Simulation summary

r2SCAN run on Rb2LuGaBrCl5 (P1) finished: average electron effective mass = 0.74 m_e
SG4 run on La3O4Br (P4/mmm) finished: calculated bandgap energy = 2.81 eV
PET-OMat-S (machine-learned potential) run on HfAuCuZn (F-43m) finished: V/N = 16.4 Å³/atom
r2SCAN run on SiZrCN (R3m) finished: V/N = 10.2 Å³/atom